Simulation summary

| crystal | system | functional | remark | molecular E_ads, negative for exothermic adsorption [eV] |
|---|---|---|---|---|
| pristine W(110) | tricarbonyl(trimethylenemethane)ruthenium adsorbed on a full inhibitor layer of aniline (bound by aniline → C6H6N* + ½ H2; 2.0 per nm²), 1.48 nm² cell | r²SCAN+rVV10 | not checked against measurements; the adsorbed molecule has taken so much charge that it has all but reacted | -4.97 |
| amorphous Si₃N₄ surface with 4.3 F atoms and 4.3 NH groups per nm² | tetrakis(dimethylamido)hafnium adsorbed, 1.16 nm² cell | HSE06-D3(BJ)//r²SCAN+rVV10 | not checked against measurements; one patch of a glass that a learned potential made; the slab has a lower form | -1.50 |
| OH-terminated amorphous Al₂O₃ (7.2 OH nm⁻²) | MoO2Br2 adsorbed, 1.11 nm² cell | r²SCAN+rVV10 | not checked against measurements; includes a surface proton's move; one patch of a glass that a learned potential made; the slab has a lower form | -1.74 |
| pristine Cu(111) | RuO4 adsorbed on a full inhibitor layer of pyrrole (bound by pyrrole → C4H4N* + ½ H2; 4.0 per nm²), 1.48 nm² cell | rev-vdW-DF2//r²SCAN+rVV10 | not checked against measurements | -2.30 |
| OH-terminated amorphous SiO₂ (4.1 OH nm⁻²) | tetrakis(tert-butoxo)hafnium adsorbed on a full inhibitor layer of trimethoxy(propyl)silane (bound by Si(nPr)(OMe)3 + H* → SiC5H13O2* + CH4O; 2.8 per nm²), less one molecule per cell,, 1.45 nm² cell | rev-vdW-DF2//r²SCAN+rVV10 | not checked against measurements; crowded by its periodic images; one patch of a glass that a learned potential made; the slab has a lower form | -0.89 |
| pristine Ru(0001) | tris(dimethylamino)silane adsorbed on a full inhibitor layer of aniline (bound by aniline → C6H6N* + ½ H2; 1.9 per nm²), less one molecule per cell,, 1.57 nm² cell | optB88-vdW//r²SCAN+rVV10 | not checked against measurements | -1.29 |
| OH-terminated amorphous HfO₂ (6.7 OH nm⁻²) | bis(cyclopentadienyl)dimethylhafnium adsorbed on a full inhibitor layer of aniline (bound by aniline + OH* → C6H6N* + H2O; 4.2 per nm²), less one molecule per cell,, 1.19 nm² cell | rev-vdW-DF2//r²SCAN+rVV10 | not checked against measurements; one patch of a glass that a learned potential made | -0.67 |
| pristine Mo(110) | HfCl4 adsorbed on a full inhibitor layer of acetylacetone (enol) (bound by Hacac → C5H7O2* + ½ H2; 3.3 per nm²), 1.54 nm² cell | r²SCAN+rVV10 | not checked against measurements | -0.51 |